monoclinic Eu-In compound EuIn$_4$ (C2/m); r²SCAN; states at the Fermi level: 0.37 per eV per atom
orthorhombic Mg-Pd-In compound MgPd$_4$In (Cmmm); r²SCAN; states at the Fermi level: 0.34 per eV per atom
Y8PdCu2 (C2/m); r²SCAN; states at the Fermi level: 0.84 per eV per atom
tetragonal HfZr$_2$InN (hafnium zirconium indium nitride) (P4/mmm); r²SCAN; states at the Fermi level: 0.69 per eV per atom
monoclinic Ag$_4$SF$_4$ (C2/m); r²SCAN; states at the Fermi level: 0.44 per eV per atom
monoclinic Ca-Au-Ga compound Ca$_8$AuGa$_2$ (C2/m); r²SCAN; states at the Fermi level: 0.55 per eV per atom
orthorhombic Pd$_8$Zn$_2$As (palladium zinc arsenide) (Immm); r²SCAN; states at the Fermi level: 0.33 per eV per atom
cubic CaNiH$_3$ (calcium nickel hydride) (Pm-3m); r²SCAN; states at the Fermi level: 0.16 per eV per atom